{"formula": "clean Cu(111) surface", "case": "trichloro(cyclopentadienyl)hafnium adsorbed on a full inhibitor layer of butanethiol (bound by BuSH → C4H9S* + ½ H2; 6.1 per nm²), A = 1.48 nm², P = 10 Pa", "xc": "transition-state theory on rev-vdW-DF2//r2SCAN+rVV10", "remark": "not checked against measurements; with estimated vibrations", "log10 of the equilibrium fractional coverage by the intact molecule at 250 °C, ignoring reactions": -11.4}
{"formula": "amorphous SiO2 with 4.1 OH per nm²", "case": "bis(ethylcyclopentadienyl)ruthenium adsorbed on a full inhibitor layer of 1,2,4-triazole (bound by triazole + OH* → C2H2N3* + H2O; 3.4 per nm²), less one molecule per cell,, 1.45 nm² cell, gas at 10 Pa", "xc": "transition-state theory on ωB97M-V//r2SCAN+rVV10", "remark": "not checked against measurements; one patch of a glass that a learned potential made; the slab has a lower form; with estimated vibrations", "log10 of the equilibrium fractional coverage by the intact molecule at 250 °C, ignoring reactions": -5.8}
{"formula": "amorphous HfO2 with 6.7 OH per nm²", "case": "dimethylbis(methylcyclopentadienyl)hafnium adsorbed on a full inhibitor layer of bis(dimethylamino)dimethylsilane (bound by SiMe2(NMe2)2 + H* → SiC4H12N* + C2H7N; 1.7 per nm²), less one molecule per cell,, 1.19 nm² cell, gas at 10 Pa", "xc": "transition-state theory on r2SCAN+rVV10", "remark": "not checked against measurements; one patch of a glass that a learned potential made; with estimated vibrations", "log10 of the equilibrium fractional coverage by the intact molecule at 250 °C, ignoring reactions": -2.7}
{"formula": "amorphous Si3N4 surface with 4.3 NH2 nm⁻² and 4.3 NH nm⁻²", "case": "Si2Cl6 adsorbed, A = 1.16 nm², P = 10 Pa", "xc": "transition-state theory on HSE06-D3(BJ)//r2SCAN+rVV10", "remark": "not checked against measurements; includes a surface proton's move; one patch of a glass that a learned potential made; the slab has a lower form", "log10 of the equilibrium fractional coverage by the intact molecule at 250 °C, ignoring reactions": -1.2}
{"formula": "a-Al2O3 slab with 7.2 surface OH per nm²", "case": "W(CO)6 adsorbed on a full inhibitor layer of (dimethylamino)trimethylsilane (bound by SiMe3(NMe2) + H* → SiC3H9* + C2H7N; 2.7 per nm²), less one molecule per cell,, A = 1.11 nm², P = 10 Pa", "xc": "transition-state theory on r2SCAN+rVV10", "remark": "not checked against measurements; one patch of a glass that a learned potential made; the slab has a lower form; with estimated vibrations", "log10 of the equilibrium fractional coverage by the intact molecule at 250 °C, ignoring reactions": -6.8}
{"formula": "bare Mo(110)", "case": "bis(acetylacetonato)dioxomolybdenum adsorbed on a full inhibitor layer of aniline (bound by aniline → C6H6N* + ½ H2; 2.6 per nm²), 1.54 nm² cell, gas at 10 Pa", "xc": "transition-state theory on optB88-vdW//r2SCAN+rVV10", "remark": "not checked against measurements; with estimated vibrations", "log10 of the equilibrium fractional coverage by the intact molecule at 250 °C, ignoring reactions": -2.7}
{"formula": "clean Ru(0001) surface", "case": "bis(ethylcyclopentadienyl)ruthenium adsorbed on a full inhibitor layer of 3-hexyne (bound by hexyne → C6H9* + ½ H2; 3.2 per nm²), A = 1.57 nm², P = 10 Pa", "xc": "transition-state theory on r2SCAN+rVV10", "remark": "not checked against measurements; with estimated vibrations", "log10 of the equilibrium fractional coverage by the intact molecule at 250 °C, ignoring reactions": -7.8}
{"formula": "clean W(110) surface", "case": "tetrakis(ethylmethylamido)hafnium adsorbed on a full inhibitor layer of acetic acid (bound by AcOH → C2H3O2* + ½ H2; 7.4 per nm²), less one molecule per cell,, A = 1.48 nm², P = 10 Pa", "xc": "transition-state theory on r2SCAN+rVV10", "remark": "not checked against measurements; with estimated vibrations", "log10 of the equilibrium fractional coverage by the intact molecule at 250 °C, ignoring reactions": -11.7}
{"formula": "bare TiN(100) surface", "case": "H2 adsorbed on a full inhibitor layer of pyridine (bound by pyridine → C5H4N* + ½ H2; 4.5 per nm²), A = 1.78 nm², P = 10 Pa", "xc": "transition-state theory on optB88-vdW//r2SCAN+rVV10", "remark": "r2SCAN+rVV10 missed its lab check on layers' densities and losses", "log10 of the equilibrium fractional coverage by the intact molecule at 250 °C, ignoring reactions": -9.2}